DFT results

tetragonal Zr2Si (No. 140), (101) surface
functional: r2SCAN meta-GGA
work function: 3.26 eV